1. InGaZnO4 quenched into the amorphous state at 270 K ps⁻¹, O atom (bonded to 2 In and 1 Ga; 2.94 Å from the defect) at an O vacancy (charge 0; the missing O was bonded to 1 In and 2 Ga; nearest metals Ga at 1.7 Å, In at 2.0 Å, Ga at 2.1 Å, Ga at 3.0 Å and Zn at 3.3 Å): r2SCAN (remark: not checked against measurements; a learned potential made the glass; with the core hole its sign may differ) initial-state ΔBE(O 1s) vs. the O mean in the defect-free film -0.16 eV, initial-state ΔBE(O 1s) vs. the same atom without the defect -0.35 eV